Calculated properties

Crystal & Theory & Remark & Result \\
\hline
a-Hf$_{0.8}$B$_{0.2}$O$_{1.9}$ on Si & r²SCAN & a learned potential made the glass; this method failed its lab check & insulator density 7.799 g/cm^3; gate dielectric optical permittivity ε$_{opt}$ 3.772 \\
SiC(11$\bar{2}$0) (4H type)/CuZn(110) interface & r²SCAN+rVV10 with HSE06 band edges & - & n-type barrier height 1.66 eV \\